Computed values

compound  symmetry  system  theory  remark  result
rutile titania  -  W-on-Ti substitution (W_Ti), charge 0, spin 1, about Cs symmetry, nucleus: Ti with 6 O at 1.88 to 2.01 Å, 2.89 Å from the atom with the most spin  hybrid DFT (HSE06)  not checked against measurements  ⁴⁷Ti QCC 19.2 MHz; asymmetry of the EFG tensor 0.29
monoclinic hafnium dioxide  -  Ti–Ca complex (Ti_Hf–Ca_Hf), charge -1, spin 1/2, about C1 symmetry, nucleus: Ti with 6 O at 1.84 to 2.16 Å, part of the defect, 2.78 Å from the atom with the most spin  DD-PBE0 on HSE06 geometries  not checked against measurements; this charge is never the stable one  ⁴⁷Ti QCC -20.0 MHz
tetragonal hafnium orthosilicate  I4_1/amd  Ti–P complex (Ti_Hf–P_Si), charge -2, spin 1/2, about C1 symmetry, nucleus: Ti with 7 O at 2.05 to 2.55 Å, part of the defect and with the most spin  r2SCAN on HSE06 geometries  not checked against measurements  ⁴⁷Ti QCC -40.4 MHz
tetragonal strontium titanium oxide  I4/mcm  Rh-on-Ti substitution (Rh_Ti), charge 0, spin 1/2, about C1 symmetry, nucleus: Ti with 6 O at 1.87 to 2.04 Å, 3.95 Å from the atom with the most spin  r2SCAN on HSE06 geometries  not checked against measurements; some of the distortion may be the host's own  ⁴⁷Ti QCC 3.49 MHz